First-principles data

ordered CdS0.8Se0.2 (No. 160), (11-20) facet, 4.2 Å film by r²SCAN (remark: doubtful: it includes the strain energy of another functional's geometry) → surface energy 0.4 J/m²
BaFe2PAs (No. 107), (100) facet, 7.7 Å film by r²SCAN (remark: doubtful: it includes the strain energy of another functional's geometry) → surface energy 1.5 J/m²
marcasite-type FeP2 (Pnnm), (010) surface, 11.3 Å film by PET-OMat-S (machine-learned potential) → surface energy 1.7 J/m²
Zr4C3N (No. 166), (11-20) facet, 6.6 Å film by DFT-LDA (remark: doubtful: it includes the strain energy of another functional's geometry) → surface energy 3.4 J/m²
FeCo2Pt (No. 12), (010) facet, 3.9 Å film by DFT-LDA → surface energy 2.8 J/m²
VW2N3 (No. 38), (010) facet, 7.1 Å film by PET-OMat-S (machine-learned potential) → surface energy 2.2 J/m²
TiCoSi4 (No. 38), (010) facet, 5.2 Å film by DFT-LDA (remark: doubtful: it includes the strain energy of another functional's geometry) → surface energy 1.6 J/m²
TiNbSi4 (No. 51), (100) facet, 7.1 Å film by DFT-LDA (remark: doubtful: it includes the strain energy of another functional's geometry) → surface energy 1.9 J/m²
Y2O3 (yttrium(III) oxide) (No. 167), (0001) facet, 5.1 Å film by PW91 (remark: doubtful: it includes the strain energy of another functional's geometry) → surface energy 1.3 J/m² [experiment: Y2O3 (cubic, Ia-3): mean surface energy = 1.66 J/m² (surface enthalpy)]
Ru (ruthenium metal) (No. 225), (111) facet, 6.5 Å film by EAM (force field) → surface energy 2.7 J/m²
halite (table salt), (001) facet, 5.6 Å film by GGA-PBEsol → surface energy 0.2 J/m² [experiment: surface energy = 0.3 J/m² ((001) face, extrapolated to 0 K, cleavage or contact angle)]
Fe2Si (diiron silicide) (No. 164), (10-10) facet, 6.7 Å film by MACE-MPA-0 (machine-learned potential) → surface energy 2.3 J/m²
alpha-lead difluoride, (010) facet, 7.7 Å film by RPBE (remark: doubtful: it includes the strain energy of another functional's geometry) → surface energy 0.1 J/m²
chalcopyrite silver aluminum disulfide, (110) facet, 8.0 Å film by SevenNet-l3i5+D3(BJ) (machine-learned potential) → surface energy 0.7 J/m²
RuO2 (ruthenium oxide) (No. 136), (001) facet, 7.7 Å film by GGA-PBE → surface energy 1.7 J/m²
Ni2AsI (P-6m2), (11-20) surface, 5.6 Å film by DFT-LDA → surface energy 0.8 J/m²
tetragonal barium peroxide, (001) facet, 13.8 Å film by DFT-LDA (remark: doubtful: it includes the strain energy of another functional's geometry) → surface energy 0.4 J/m²
anatase-type zirconium oxide (No. 141), (001) facet, 13.3 Å film by PET-OMAD-S (machine-learned potential) → surface energy 1.2 J/m² [experiment: ZrO2 (monoclinic, P21/c): mean surface energy = 1.9 J/m² (surface enthalpy, derived from calorimetric data)]
MgSiO3 (magnesium metasilicate) (No. 62), (001) facet, 9.7 Å film by CHGNet 0.3.0 (machine-learned potential) → surface energy 1.0 J/m²
In (P63/mmc), (10-10) surface, 8.6 Å film by PET-OMat-S (machine-learned potential) → surface energy 0.2 J/m² [experiment: In (I4/mmm): mean surface energy = 0.63 J/m² (generally measured just below the melting point)]
CuPt-ordered GaP0.5As0.5, (11-20) facet, 5.9 Å film by DFT-LDA (remark: doubtful: it includes the strain energy of another functional's geometry) → surface energy 0.9 J/m²
VNbS4 (No. 65), (010) facet, 12.4 Å film by PET-OMat-S (machine-learned potential) → surface energy 0.2 J/m²
hcp metallic rhodium, (0001) facet, 13.2 Å film by GGA-PBEsol → surface energy 2.4 J/m²
MgZn4O5 (I-4), (100) surface, 10.8 Å film by GGA-PBE (remark: doubtful: it includes the strain energy of another functional's geometry) → surface energy 1.8 J/m²
Mn3Sn (No. 194), (0001) facet, 4.2 Å film by GGA-PBEsol → surface energy 1.9 J/m²
Cs2ZrPAs (No. 71), (010) facet, 10.7 Å film by PET-OMat-S (machine-learned potential) → surface energy 0.2 J/m²
Hg3SeTe2 (No. 119), (100) facet, 9.0 Å film by r²SCAN → surface energy 0.1 J/m²
chalcopyrite zinc tin phosphide (No. 122), (110) facet, 6.0 Å film by PET-OMAD-S (machine-learned potential) → surface energy 0.8 J/m²
AlInO3 (No. 161), (11-20) facet, 7.8 Å film by PBE+D3(BJ) (remark: doubtful: it includes the strain energy of another functional's geometry) → surface energy 1.6 J/m²
C40 NbSi2 (P6422), (0001) surface, 4.4 Å film by PET-OMAD-S (machine-learned potential) (remark: doubtful) → surface energy 2.1 J/m²
orthorhombic perovskite strontium zirconium oxide (No. 62), (100) facet, 8.7 Å film by MACE-MPA-0 (machine-learned potential) → surface energy 1.1 J/m²
L10 PdAu, (110) facet, 6.0 Å film by r²SCAN → surface energy 1.5 J/m²